Compound & Symmetry & Method & Remark & Energy relative to the composition-weighted average of ZrTe$_{3}$ and TiTe$_{3}$ in their P21/m forms [meV per atom] \\
\hline
ZrTi3Te12 & Cm & LDA & doubtful: it includes the strain energy of another functional's geometry & 6.580 \\